Simulation summary

V3Ti in #225, Va(V)[0] (next to 4 Ti and 4 V), 32-site supercell / DFT (r2SCAN) / mean outward relaxation of the nearest neighbours around the defect -0.227 Å / largest displacement of a host atom 0.473 Å
ordered Mg0.25Cd0.75Te in #121, v(Cd)[0] (site 1 of 2), 40-site supercell / DFT (r2SCAN) / mean outward relaxation of the nearest neighbours around the defect -0.229 Å / largest displacement of a host atom 0.231 Å